Formula & Symmetry & Theory & Remark & Heat of formation [eV/atom] & observed \\
\hline
Au$_{2}$LiSbS$_{4}$ & #82 & PET-OMat-S (machine-learned potential) & - & -0.24 & - \\
stannic selenide (SnSe$_{2}$) & #194 & PET-OMat-S (machine-learned potential) & doubtful: it includes the strain energy of another functional's geometry & -0.12 & SnSe2 (P-3m1): formation enthalpy -121.34 kJ/mol \\